DFT results

crystal	space group	theory	remark	energy of mixing from K3MoSe4 and Rb3MoSe4 in the I-43m structure [meV/atom]
RbK₂MoSe₄ (rubidium potassium molybdenum selenide)	I4̄2m	DFT-r2SCAN	doubtful: the cell and its end members may not have kept one structure	0.513